DFT results

Compound & Space group & Theory & V/N [A^3/atom] \\
\hline
rhombohedral Ba$_{2}$CsI$_{6}$Tl & R3 & PET-MAD-S 1.6 (machine-learned potential) & 54.8 \\